Calculations on a Ga atom (with a share of the trapped electrons; neighbours O at 1.94, 1.98, 2.04 and 2.10 Å; nearest metal Ga at 2.55 Å; 1.72 Å from the defect) at an O vacancy (charge 0; the missing O was bonded to 3 Ga; nearest metals Ga at 1.4 Å, Ga at 1.7 Å, Ga at 2.8 Å, Ga at 3.1 Å and Ga at 3.3 Å) in amorphous In-Ga oxide (In:Ga = 1:5) with LAK on r²SCAN geometries (remark: such values missed their lab check; a learned potential made the glass; includes a lasting rearrangement of the glass) yield a ⁷¹Ga quadrupolar coupling constant C_Q of 33.7 MHz and a quadrupole asymmetry parameter η of 0.04.